Calculations on Sc2VAsO8 (space group I-4) with DFT (PBEsol) yield a median of the energy distribution of optical transitions of 6.597 eV. Calculations on hexagonal Pd2Co7 (space group P-62m, hexagonal) with DFT (PBEsol) (remark: without LO-TO splitting) yield a highest Γ-point phonon frequency of 314 cm⁻¹. With MACE-MPA-0 (machine-learned potential), we obtain for orthorhombic CoRuIrMgC (space group Pmmm, orthorhombic) a bulk modulus B0 of 210 GPa. Calculations on monoclinic NbLaPb2O6 (space group C2/m, monoclinic) with revTPSS (remark: doubtful: it includes the strain energy of another functional's geometry) yield a ΔEf of -2.2 eV per atom. Calculations on rhombohedral ZrNiO3 (space group R-3, rhombohedral) with rigid-ion Morse (force field) (remark: without LO-TO splitting) yield a highest Γ-point phonon frequency of 789 cm⁻¹. Calculations on hexagonal Sn2Ti6As (space group P-62m, hexagonal) with DFT (PBEsol) yield a lowest optical phonon frequency at Γ (imaginary shown as negative) of 103.2 cm⁻¹. With rMGGAC, we obtain for trigonal Sn4HfS4Se6 (space group P3m1, trigonal) a strong-absorption onset (α = 10 μm⁻¹) of 2.453 eV, a R(589 nm) of 27.88 %, a refractive index at 589 nm of 3.229, a k (589 nm) of 0.150, a refractive index at 193 nm of 2.564 and a k (193 nm) of 2.381. Calculations on tetragonal ordered In0.875Ga0.125Sb (space group P-4m2, tetragonal) with DFT (r2SCAN) yield a V/N of 34 Å³/atom. Calculations on tetragonal PtNi3Y4 (space group P4/mmm, tetragonal) with MACE-MPA-0 (machine-learned potential) yield a bulk modulus B0 of 88 GPa. Calculations on tetragonal ScSr2O3F (space group P4/nmm, tetragonal) with hybrid DFT (HSE06) yield a lattice parameter a of 4.055 Å, a cell length c of 12.90 Å, a crystal density of 4.496 g/cm^3 and a ⟨dNN⟩ of 2.203 Å. With MN12-SX, we obtain for monoclinic C2H2Cl4 (space group P21/c, monoclinic) (at 2 GPa) a computed lowest direct bandgap of 6.650 eV. With PET-OMAD-S+D3(BJ) (machine-learned potential), we obtain for triclinic C12H12N2Te2 (space group P-1, triclinic) (+1.5% uniaxial strain along [001]) an energy relative to the unstrained structure of 0.088 meV per atom and a tension-positive uniaxial stress of 0.165 GPa.